Computed values

WTa (Cmmm); PBE; DOS at the Fermi level 0.771 states/eV per atom; average band velocity magnitude at EF 6.255 10⁵ m/s; Voigt–Reuss–Hill shear modulus 73.03 GPa; VRH Young's modulus 199.3 GPa; Poisson's ratio (Hill) 0.364; longitudinal acoustic velocity (polycrystalline average) 4.384 km/s
MnTe (Fm-3m), +1% equibiaxial strain in (111); PBE (remark: not the ground state); DOS at the Fermi level 0.731 states/eV per atom; average band velocity magnitude at EF 5.220 10⁵ m/s; spin polarization P close to the Fermi level -33.88 %; largest atomic spin magnetic moment 4.028 μB; mean biaxial stress (tension positive) 0.854 GPa [measured: unstrained MnTe (NiAs type, P63/mmc): ordered moment 5 μB (for Mn)]
WC2 (P6_222); PBEsol; DOS at the Fermi level 0.320 states/eV per atom
TlAuNP (R3m), at 3 GPa; PBEsol; DOS at the Fermi level 0.570 states/eV per atom
WTaC2 (R-3m); AM05; DOS at the Fermi level 0.364 states/eV per atom; average band velocity magnitude at EF 7.888 10⁵ m/s
MoTi (Cmmm), pressure: 8 GPa; PBEsol+SOC; DOS at the Fermi level 1.110 states/eV per atom; average band velocity magnitude at EF 4.582 10⁵ m/s
FeHfSe (F-43m), uniaxially strained by -1.2% along [111]; PBE; DOS at the Fermi level 0.141 states/eV per atom; strain energy per atom 1.169 meV atom⁻¹; uniaxial stress (+ tensile, − compressive) -2.028 GPa
NbTaC (P3m1), +3% (11-20) biaxial strain, out-of-plane dimension fixed; PBEsol; DOS at the Fermi level 0.261 states/eV per atom; strain energy per atom 42.27 meV atom⁻¹; mean biaxial stress (tension positive) 15.67 GPa
rocksalt ZrN; optB86b-vdW; DOS at the Fermi level 0.336 states/eV per atom; average band velocity magnitude at EF 10.20 10⁵ m/s
Ag (Fm-3m); PBEsol; DOS at the Fermi level 0.265 states/eV per atom; average band velocity magnitude at EF 14.21 10⁵ m/s; Voigt–Reuss–Hill shear modulus 35.07 GPa; VRH Young's modulus 95.77 GPa; elastic constant C12 106.1 GPa; elastic constant C44 53.44 GPa [measured: shear modulus 30 GPa (polycrystal, annealed, commercial purity), Young's modulus 75.8 GPa (fcc), C12 93 GPa (single crystal, 300 K), C44 45.5 GPa (fcc, single crystal)]
Ta3TiC4 (Pmmm); PBE (remark: doubtful: the k-mesh, or the interpolation on it, may be too coarse); DOS at the Fermi level 0.362 states/eV per atom
L12 SnPt3 (Pm-3m); PBEsol; DOS at the Fermi level 0.310 states/eV per atom; average band velocity magnitude at EF 3.082 10⁵ m/s; Voigt–Reuss–Hill shear modulus 69.36 GPa; VRH Young's modulus 189.2 GPa; elastic constant C11 307.1 GPa; elastic constant C12 193.5 GPa
TaWCN (Cm); rev-vdW-DF2; DOS at the Fermi level 0.088 states/eV per atom
HgTe (Fm-3m), lattice fixed to that of PbTe; PBEsol; DOS at the Fermi level 0.832 states/eV per atom; average band velocity magnitude at EF 6.051 10⁵ m/s
Sn9Pb (C2); r2SCAN; DOS at the Fermi level 0.413 states/eV per atom
K2WCl6 (Fm-3m), at 1 GPa; AM05; DOS at the Fermi level 1.222 states/eV per atom
GeSe (P6_3/mmc); LDA; DOS at the Fermi level 0.187 states/eV per atom; average band velocity magnitude at EF 6.739 10⁵ m/s; energy difference ΔE vs. the rock salt (B1) structure 81.91 meV atom⁻¹
ZnMnTe2 (R3m); PBE (remark: not the ground state); DOS at the Fermi level 0.272 states/eV per atom; average band velocity magnitude at EF 2.041 10⁵ m/s; spin polarization P close to the Fermi level -43.45 %; largest atomic spin magnetic moment 4.169 μB
AuSbS2 (C2/m), pressure: 1.5 GPa; LDA; DOS at the Fermi level 0.237 states/eV per atom; average band velocity magnitude at EF 8.343 10⁵ m/s
TaGeSi (I4mm), uniaxially strained by -1% along [110]; PBEsol; DOS at the Fermi level 0.275 states/eV per atom; average band velocity magnitude at EF 7.832 10⁵ m/s; strain energy per atom 1.826 meV atom⁻¹; uniaxial stress (+ tensile, − compressive) -3.921 GPa
PtNi4Zn5 (C2/m), +1.5% uniaxial strain along [100]; PBE (remark: doubtful); DOS at the Fermi level 0.282 states/eV per atom
NaAu2 (Fd-3m), -0.5% biaxial strain in the (001) plane; LDA; DOS at the Fermi level 0.221 states/eV per atom; strain energy per atom 0.375 meV atom⁻¹; mean biaxial stress (tension positive) -0.587 GPa
ZrCs2F4Br2 (P4/mmm); PBE; DOS at the Fermi level 0.431 states/eV per atom; elastic constant C11 56.51 GPa; elastic constant C12 13.75 GPa; elastic constant C13 2.25 GPa; elastic constant C33 14.38 GPa; elastic constant C44 2.32 GPa
SnHfSe4 (P2/m); optB88-vdW; DOS at the Fermi level 0.270 states/eV per atom